DFT results

With DFT (PBEsol), we obtain for wurtzite-type GaN with boron substituted on 6.25% of the cation sites (0 GPa, Ga₄₅B₃N₄₈ quasirandom supercell, single configuration, one polar domain) (remark: not checked against measurements) a C11 of 359 GPa, a C12 of 130 GPa, a C13 of 96 GPa, a C33 of 397 GPa and a C44 of 97 GPa.